Computed values

r2SCAN+rVV10 gives the reaction S-S + CH3OH → S-OCH3 + H-S of one molecule with one S-S bond in amorphous GeS2 (at one 2.06 Å bond picked as typical, with the attacked S bonded to 1 S and 1 Ge, and the leaving S to 2 S at an angle of 107° to the bond, before the molecule comes) (remark: a learned potential made the glass) a net Bader charge of the sulfur atom under attack of -0.35 e and a q_Bader(leaving S) of 0.02 e. ωB97M-V/SMD//B3LYP-D4 gives the second intermediate in the aqueous cleavage of the Sn-O bond of Sn(OH)3-OSn(OH)2CH3 (a cluster model of a tin-oxo resist) by HF2⁻ (3 further explicit waters, etchant at 1 mol/L, a path on which the metal first binds the new group; at this point: with the bond whole and a new group other than water on the metal) a Sn-O WBO (bond to leaving group) of 0.34, an IAO partial charge of the central Sn of 2.01 e and a net atomic charge of the leaving O from IAO population analysis of -0.85 e. r2SCAN predicts that an extra O atom in amorphous Cu50Zr50 (mean over cells, at the highest saddle of the easiest endless path) (remark: a learned potential made the glass) has a shortest O–host distance of 2.04 Å and a number of nearest neighbors of O of 4. ωB97M-V/SMD//B3LYP-D4 with no outer waters predicts that aqueous [Y(NO3)(OH)(H2O)5]⁺ (distorted dodecahedral, singlet, ligand bound by 2 O; ligand, in any protonation state: nitrate) has a lowest Y–O_ligand Wiberg bond index of 0.22, a largest Y–O(ligand) Wiberg bond index of 0.24, an Y–hydroxido Wiberg BO of 0.73, a smallest Y–O(water) Wiberg bond index (WBI) of 0.29 and a maximum Y–OH₂ Wiberg bond index of 0.31. LAK with a full core hole on r2SCAN geometries gives an O atom (neighbours Ga at 1.83 Å (which has 4 O), Ga at 1.91 Å (4 O), Zn at 2.00 Å (5 O); 2.59 Å from the defect) at an O vacancy (charge 0; the missing O was bonded to 3 Ga; nearest metals Ga at 1.5 Å, Ga at 1.8 Å, Ga at 2.4 Å, Zn at 3.2 Å and Ga at 3.5 Å) in gallium zinc oxide (amorphous, 5 Ga per 1 Zn) (broadening of 1 eV, energy axis shifted so the ZnO peak matches experiment) (remark: not checked against measurements; a learned potential made the glass) an O K-edge XANES peak height (absolute cross section, peak 1 of 5) of 0.99 Mb, a σ_abs at O K-edge peak 2 of 5 of 0.86 Mb, an O K-edge XAS peak height (absolute cross section, 3rd of 5 peaks) of 0.44 Mb, an O K-edge NEXAFS peak height (absolute cross section, 4th of 5 peaks) of 0.49 Mb and an O K-edge NEXAFS peak height (absolute cross section, 5th of 5 peaks) of 0.41 Mb. r2SCAN+rVV10 with HSE06 band edges predicts that C on Ge's site in Ge4SeS3 [P-1] (an ordered alloy, on the 2i site with 2 S + 1 Se neighbours at a mean 2.47 Å) (remark: a charge may not be stable) has a ZPL energy for electron capture by the +1 charge state of 0.88 eV. DD-PBE0 on r2SCAN geometries gives an Rh atom dissolved interstitially in amorphous GeS₂ (charge state q = +3, electron chemical potential at midgap, average over the cells' most stable sites) (remark: not checked against measurements; a learned potential made the glass; the guest binds to a flaw of the glass in some cells; charge or spin leaves the guest in some cells; an electronic state is unsure; the glass settled further in some cells) an E_sol vs. isolated Rh atom of -1.85 eV. HISS predicts that Al incorporated on the C sublattice (Al_C) in 4H-carborundum (at the k site of C, total magnetic moment 0 μ_B for q = +5 and 1 μ_B for q = +4) (remark: it has rearranged away from the named sites; an unsure charge correction; such barriers missed their lab check, and real ones can be far lower) has a classical barrier to hole trapping by the defect in charge state +4, from configuration-coordinate curves of 0.03 eV and a Marcus barrier for valence-band hole capture by the +4 charge state of 0.03 eV. optB88-vdW on rev-vdW-DF2 geometries gives an ordered monolayer of the aminosilane C15H36N2Si (O-H* + R-SiMe2(NMe2) → O-SiMe2R* + HNMe2, R = 11-aminoundecyl) on hydroxyl-terminated α-Al₂O₃(0001) (bridging OH, 15.3 nm⁻²) (remark: not checked against measurements; a small difference, which magnifies errors) a reaction energy ΔEr per molecule inserted into the monolayer (from 2.04 to 2.56 molecules/nm², negative if downhill) of -1.3 eV and a reaction energy ΔEr per molecule inserted into the monolayer (from 2.56 to 3.41 molecules/nm², negative if downhill) of 1.9 eV. r2SCAN+rVV10 gives the reaction Zr-O + CH3OH → Zr-OCH3 + H-O of one molecule with one Zr-O bond in ZrO₂ glass (at a 2.38 Å Zr–O bond taken as representative, attacked Zr coordinated to 6 O, leaving O to 4 Zr at angles of 86°, 92° and 92° to the bond, FS) (remark: a learned potential made the glass; other bonds change too; the molecule splits at another bond first) a net Bader charge of the zirconium atom under attack of 2.64 e, a q_Bader(leaving O) of -1.31 e, a Bader charge of the molecule-derived O of -1.24 e and a transferred-H Bader charge of 0.58 e. r2SCAN+rVV10 gives the reaction O-H* + Si2Cl6 → O-Si(SiCl3)Cl2* + HCl (first ligand exchange; SiCl3 = trichlorosilyl) on hydroxylated MgO(111), with 13.1 bridging OH per nm² (A_cell = 0.91 nm²) a calculated HOMO–LUMO gap of the thin slab before reaction (including surface states) of 3.23 eV and a calculated electronic gap of the thin slab model with its surface states following the reaction and release of any volatile product of 3.28 eV. HSE06 on r2SCAN geometries predicts that an H atom (of a hydroxyl; nearest O at 0.971 and 2.47 Å; its O has Zn at 2.23 Å (which has 5 O), Ga at 2.32 Å (5 O), In at 2.39 Å (6 O), In at 2.45 Å (6 O)) at an O vacancy holding two H (charge +2; as one H on metal and a hydroxyl; the missing O was bonded to 1 In and 2 Ga; nearest metals Ga at 1.9 Å, In at 2.1 Å, Ga at 2.5 Å, In at 3.1 Å and Ga at 3.5 Å) in amorphous In-Ga-Zn oxide (In:Ga:Zn = 2:3:1) (remark: such values missed their lab check, which had only other elements; a learned potential made the glass) has a ²H quadrupole coupling constant C_Q of 0.288 MHz and an asymmetry parameter η of the electric field gradient tensor of 0.01. RPBE//rev-vdW-DF2 predicts that SiBr₂Cl(ads) → SiBrCl(ads) + Br(ads) on Si-terminated Mo₅Si₃(110) (remark: the saddle has no imaginary mode on a rigid slab; the saddle is mainly another motion than the bond's breaking) has an activation energy from the adsorbed reactant of 0.09 eV. LAK on r2SCAN geometries predicts that an H that isn't a hydroxyl's at an O vacancy holding one H (charge 0; with one electron trapped on metals) in amorphous In-Ga-Zn-O (In:Ga:Zn = 1:4:1) (remark: not checked against measurements; a learned potential made the glass; such forms are almost never the stable ones; most sites may ionize in a larger cell; some sites aren't minima in HSE06; some sites have a separate and much higher structure than the next lower charge's) has an a_iso(¹H), mean of 3 sites with 1 In and 1 Ga bonded of 50 MHz. r2SCAN predicts that an H that isn't a hydroxyl's at an O vacancy holding one H (charge 0; with one electron trapped on metals) in amorphous In-Ga-Zn-O (In:Ga:Zn = 2:1:2) (remark: not checked against measurements; a learned potential made the glass; such forms are almost never the stable ones; some sites may ionize in a larger cell; some sites have a separate and much higher structure than the next lower charge's) has a mean value of the isotropic ¹H hyperfine parameter over 12 sites of 51 MHz, a lowest of 12 site values of the isotropic ¹H hyperfine parameter of -3.0 MHz, an isotropic part of the ¹H hyperfine tensor (highest value among 12 sites) of 114 MHz and a 1σ width of the distribution of ¹H isotropic hyperfine couplings over 12 sites of 41 MHz. r2SCAN+rVV10 predicts that the 10-cation-layer α-Ga₂O₃(112̄0) slab (corundum, R3̄c) in vacuum (hkl relative to a 5.0 Å × 5.0 Å × 13.4 Å cell, unpassivated) (remark: not checked against measurements; the k-mesh can miss a band edge) has a mean electron affinity χ of the two faces, referenced to the bulk conduction band minimum of 4.84 eV. optB88-vdW//rev-vdW-DF2 predicts that the dissociation of adsorbed CFO into adsorbed CF and O on Pt(111) (remark: the same calculation in rev-vdW-DF2 missed its lab check) has an activation energy from the adsorbed reactant of 2.37 eV. LAK on r2SCAN geometries predicts that an In atom (bonded to 6 O at 2.07 to 2.33 Å) in amorphous In-Ga-Zn-O (In:Ga:Zn = 3:1:1) (pristine structure from quench run 5) (remark: such values missed their lab check, which had only other elements; a learned potential made the glass) has a QCC C_Q for In-115 of -264 MHz. r2SCAN predicts that the Ca-Ti pair (Ca_Al–Ti_Al) in aluminium nitride (charge-state-specific ground-state geometry) (remark: its two charges lie on unlike sites or axes; not checked against measurements) has a (0/-1) defect level above the top of the valence band of 3.86 eV, a rate of change with pressure of ET − EV for the (0/-1) level of 16 meV/GPa and a rate of change with pressure of EC − ET for the (0/-1) level of 27 meV/GPa. r2SCAN on r2SCAN+rVV10 geometries gives a C atom (bonded to 3 H and C; one of 3 alike) of intact adsorbed GaEt3 on clean (001) face of HfO₂ in the monoclinic phase (adsorbate coverage of 0.95 per nm²) (remark: the surface is metastable, as it has a lower form) an atoms-in-molecules (AIM) charge on C in the ground state of -0.02 e, a net Bader charge of the core-ionized carbon atom, core-hole charge included of -1.10 e, a Bader electron gain ΔN of the adsorbate in response to core ionization (overestimates the transferred charge) of 0.12 and a range (max − min) of C 1s shifts over like atoms in the initial-state approximation of 0.24 eV. r2SCAN+rVV10 predicts that rock salt-type GaN:Be,Hf (25% Be, 25% Hf, relative to all cations) (zero pressure, one Ga₂₄Be₁₂Hf₁₂N₄₈ SQS) has an average effective coordination number of Ga of 5.0, a mean bond distance of Ga to its bonded neighbours of 2.076 Å, an average effective coordination number of Hf of 5.6, a mean bond distance of Hf to its bonded neighbours of 2.170 Å, an average effective coordination number of Be of 3.0 and a mean bond distance of Be to its bonded neighbours of 1.697 Å. PBEsol ΔSCF on HSE06 geometries gives a Si atom (bonded to 3 O at 1.61 to 1.64 Å and 1 Si at 2.41 Å; 1.2 Å from the defect's centre; 3.3 Å into the amorphous SiO2 from the interface) at an O vacancy (charge 0; 2.7 Å into the amorphous SiO2 from the interface) in a stack of Si₀.₅Ge₀.₅(001)/SiO₂ heterostructure with the Si₀.₅Ge₀.₅ epitaxially strained to Si (remark: atoms' shifts narrowly missed their lab check; one small model of the interface; the alloy is an ordered stand-in; the frozen core made Si's shifts 12% too large in test molecules; includes this model's interface dipole) a Si 2p CLS vs. the mean BE in the defect-free Si₀.₅Ge₀.₅ interior of 2.88 eV, an initial-state (IS) core-level shift ΔEIS of Si 2p, with the mean binding energy inside the defect-free Si₀.₅Ge₀.₅ taken as zero of 1.10 eV and a Si 2p CLS, final-state term (zero at the mean line inside defect-free Si₀.₅Ge₀.₅) of 1.78 eV. r2SCAN with HSE06 band edges predicts that interstitial N (Nᵢ) in hafnium zirconate [P2₁] (alloy with ordered site occupancies) (remark: a lower state may be missing; a charge may not be stable; the host's gap may be too narrow) has a (+3/+2) defect level above the top of the valence band of 1.37 eV, a (+3/+2) defect level below the bottom of the conduction band of 4.33 eV, a (+2/+1) defect level above the top of the valence band of 1.43 eV and a (+2/+1) defect level below the bottom of the conduction band of 4.28 eV. rev-vdW-DF2//r2SCAN+rVV10 predicts that the reaction Al(acnac)* + F* + Hacnac(g) → Al(acnac)2* + HF(g) (acnac = 4-iminopent-2-en-2-olate) at a top Al atom (originally bonded to 6 F) on α-AlF3(01-12) at its sixfold site (1.92 nm² cell) (remark: not checked against measurements; a state may be metastable) has a reaction energy for uptake of the ligand of 0.16 eV. PBEsol on r2SCAN+rVV10 geometries gives a zero-bias junction of FE Hf₀.₅Zr₀.₅O₂(001) (Pca2_1) with O-terminated RuO₂(100) on both sides (8 cation planes thick, ordered alloy, rutile RuO2 strained to fit the film, abrupt single-domain model, polarization counted from cubic fluorite, with 1 O added for each outermost cation at its top interface, polarized toward the top interface) (remark: not checked against measurements; an energy is sensitive to spin; the reference film became distorted at an interface; includes any change in the interface's reconstruction) a ΔE vs. stoichiometric interface (ref. O₂, 0 K, no correction) of -0.25 eV per O added. r2SCAN molecular dynamics predicts that a recoiling O atom in InGaZnO4 (layered, Ga/Zn-ordered structure, axes b < a < c, bonded to 3 In and 1 Zn, 182-atom cell at 0 K, kicked along [-0.12 -1 0.98], 48° from pointing at a bonded neighbour, on a line that passes 0.6 Å from the Ga atom 4.5 Å ahead) (remark: this method missed its lab check in oxides; may be off, as a trajectory didn't conserve energy well; from the kinematics of one head-on collision with a free atom) has a threshold Xe ion energy for any lasting displacement damage of 38.7 eV and a minimum electron kinetic energy to reach the recoil threshold for any residual lattice damage of 99.7 keV. transition-state theory on r2SCAN+rVV10 predicts that the reaction Al-O + H2 → Al-H + H-O of one molecule with one Al-O bond in HfAl₂O₅ glass (scission of a representative 1.82 Å bond, with 5 O around the attacked aluminum and 3 Al around the leaving oxygen, whose other bonds lie 98° and 132° from it) (remark: not checked against measurements; a learned potential made the glass; other bonds change too; the attacked bond doesn't fully break; no tunnelling or back reaction) has a log10 of the attempt frequency in s⁻¹ at 25 °C, including the zero-point energy factor of 13.9, a log10 of the attempt frequency in s⁻¹ at 400 °C, including the zero-point energy factor of 13.4 and a log10 of the attempt frequency in s⁻¹ at 900 °C, including the zero-point energy factor of 13.1. PBEsol ΔSCF on HSE06+D3(BJ) geometries predicts that an O atom (bonded to 1 H at 0.96 Å and 2 Hf at 2.10 to 2.16 Å; bonded to the added H; 1.1 Å into the amorphous HfO2 from the interface) at Cl on S's site with added H (charge 0; spin moment 2 μB; 0.5 Å into the monolayer MoS2 from the interface) in a stack of single-layer MoS₂ with an amorphous HfO₂ overlayer (remark: atoms' shifts narrowly missed their lab check; one small model of the interface) has an initial-state (IS) core-level shift ΔEIS of O 1s, with the mean binding energy inside the defect-free amorphous HfO₂ taken as zero of 1.00 eV and a ΔBE(O 1s), final-state component, w.r.t. avg. BE inside defect-free a-HfO₂ of 0.47 eV. HSE06 on r2SCAN geometries predicts that an In atom (bonded to 5 O; 3.59 Å from the defect) at interstitial H (charge +1; as a hydroxyl; nearest metals In at 2.6 Å, In at 2.7 Å, In at 2.7 Å, Ga at 2.8 Å and In at 3.0 Å) in amorphous In-Ga-Zn oxide (In:Ga:Zn = 3:2:1) (remark: such values missed their lab check, which had only other elements; a learned potential made the glass) has a QCC C_Q for In-115 of -193 MHz. rev-vdW-DF2 predicts that SiCl₃OC(CH₃)(CHC(CH₃)(O))* → SiCl₂OC(CH₃)(CHC(CH₃)(O))* + Cl* on Sc/Si-terminated ScSi(010) (axes c < a < b) (remark: not checked against measurements; a lower, chelated state may have been missed) has a reaction energy for separately adsorbed reactants and products of -2.40 eV. RPBE on rescaled rev-vdW-DF2 geometries gives Al-terminated γ-TiAl(110) with subsurface interstitial Si (indices of the four-atom cell, 1.5 Si atoms/nm², most stable site 2.15 to 5 Å deep) (remark: the same calculation in rev-vdW-DF2 missed its lab check on pure metals; a whole plane shifted sideways, so it may depend on the slab's size; metastable, as a structure with a displaced host atom lies over 1 eV lower) an absorption energy (Si taken from solid Si, negative if exothermic) of 2.78 eV. binary-encounter-Bethe (BEB) theory on G0W0 levels//ωB97X-D3(BJ) gives gaseous Co(CO)2(NO)(CNMe) (name: dicarbonyl(methyl isocyanide)(nitrosyl)cobalt) (remark: not checked against measurements; spin-contaminated) a Maxwellian EII rate coefficient at kT_e = 2 eV of 7.4e-16 m³/s, a Maxwellian EII rate coefficient at kT_e = 3 eV of 4.4e-15 m³/s, a Maxwellian EII rate coefficient at kT_e = 5 eV of 2.4e-14 m³/s and a Maxwellian EII rate coefficient at kT_e = 10 eV of 1.2e-13 m³/s.